DFT results

B3LYP-D4/C-PCM gives the third transition state in the aqueous cleavage of the Ti-O bond of Ti(OH)3-OSi(OH)3 (a cluster model of a silicate of Ti) by HF (3 further explicit waters, etchant at 1 mol/L, a path on which the metal first binds the new group; at this point: Ti-O breaks) a Ti-O distance (bond to the leaving group) of 2.832 Å and a magnitude of the imaginary frequency of 80 cm-1.

B3LYP-D4/C-PCM gives the first transition state in the aqueous cleavage of the Ti-O bond of Ti(OH)3-OTi(OH)3 (a cluster model of TiO2) by HF2⁻ (3 further explicit waters, etchant at 1 mol/L, a path on which the metal first binds the new group; at this point: Ti-F forms and H transfer) a Ti-O distance (bond to the leaving group) of 1.823 Å, a magnitude of the imaginary frequency of 66 cm-1, a Ti-F distance (forming bond) of 2.776 Å and an angle between the forming bond and the bond to the leaving group of 77 degrees.

ωB97X-D3(BJ) gives gaseous TiOCl⁺ (singlet, cation of: chlorooxotitanium) a Ti-O distance of 1.543 Å, a Ti-Cl distance of 2.129 Å and a Cl-Ti-O angle of 110 degrees.

ωB97X-D3(BJ) predicts that gaseous TiOBr (name: bromooxotitanium) has a Ti-O distance of 1.605 Å, a Ti-Br distance of 2.452 Å and a Br-Ti-O angle of 138 degrees.

ωB97X-D3(BJ) predicts that gaseous TiOI⁺ (singlet, cation of: iodooxotitanium) has a Ti-O distance of 1.546 Å, a Ti-I distance of 2.460 Å and a I-Ti-O angle of 110 degrees.

ωB97X-D3(BJ) predicts that the gas-phase protolysis TiCpCl3 + CH3OH → Ti(CH3O)CpCl2 + HCl has a Ti-O distance (new bond in the first product) of 1.75 Å, a Ti-O Mayer bond order (new bond in the first product) of 1.12, a Hirshfeld charge on the Ti in the first product of 0.41 e, a H-Cl distance (new bond in the second product) of 1.28 Å and a H-Cl Mayer bond order (new bond in the second product) of 0.99.

ωB97X-D3(BJ) predicts that the product complex of the gas-phase ligand exchange Ti(CH3CH(CH3)O)4 + AlH3 → TiH(CH3CH(CH3)O)3 + AlH2(CH3CH(CH3)O) (singlet) has a Ti-O distance (bond that the reaction breaks) of 2.04 Å, a Ti-O Mayer bond order (bond that the reaction breaks) of 0.39, a Al-H distance (bond that the reaction breaks) of 3.94 Å, a Al-H Mayer bond order (bond that the reaction breaks) of 0.00, a Ti-H distance (bond that the reaction forms) of 1.69 Å and a Ti-H Mayer bond order (bond that the reaction forms) of 0.96.

B3LYP-D4/C-PCM predicts that the first intermediate in the aqueous cleavage of the Ti-O bond of Ti(OH)3-OSi(OH)3 (a cluster model of a silicate of Ti) by H3PO4 (3 further explicit waters, etchant at 1 mol/L, a path on which the metal first binds the new group; at this point: with the bond whole and a new group other than water on the metal) has a Ti-O distance (bond to the leaving group) of 1.816 Å.

ωB97X-D3(BJ) predicts that gaseous Ti(OMe)2⁻ (doublet, anion of: dimethoxotitanium) has a Ti-O distance (center to ligand) of 1.846 Å and a O-Ti-O angle of 178 degrees.

B3LYP-D4/C-PCM predicts that the second intermediate in the aqueous cleavage of the Ti-O bond of Ti(OH)3-OSi(OH)3 (a cluster model of a silicate of Ti) by HF with H3O⁺ (3 further explicit waters, etchant at 1 mol/L, its parts already together, a path on which the metal first binds the new group; at this point: with the bond whole and a new group other than water on the metal) has a Ti-O distance (bond to the leaving group) of 2.074 Å, a Ti-F distance (new bond) of 1.838 Å and an angle between the new bond and the bond to the leaving group of 152 degrees.